Calculated properties

* CHCHCHCHC(ads) on Ir(111): optB88-vdW//rev-vdW-DF2 (remark: the same calculation in rev-vdW-DF2 missed its lab check) formation energy with CH₄(g) and H₂(g) as reference states 4.21 eV